Simulation summary

formula & space group & system & method & result \\
\hline
In4S3 & Pnnm & - & r2SCAN and r2SCAN+rVV10 & ε$_{∞}$ 10.5; ionic contribution to the dielectric constant 14.4; n 3.24; linear birefringence 0.520; R (below E$_{g}$) 0.279; α$_{e}$ 32.1 Å³ per formula unit \\
NASICON-type CdZr$_{4}$(PO$_{4}$)$_{6}$ & - & - & r²SCAN & highest LO frequency of the IR-active modes 1266 cm^-1 \\
Ca$_{2}$ScWO$_{6}$ & #14 & - & HSE & ε$_{∞}$ 4.63; n 2.15; linear birefringence 0.065; R (below E$_{g}$) 0.134; α$_{e}$ 15.8 Å³ per formula unit \\
AlAsO$_{4}$ (aluminium arsenate) & #82 & conduction electrons & r2SCAN with spin–orbit coupling & thermopower S with 1e+18 carriers/cm³ at room temperature -418 μV/K; thermopower S with 1e+19 carriers/cm³ at room temperature -227 μV/K; thermopower S with 1e+20 carriers/cm³ at room temperature -76 μV/K \\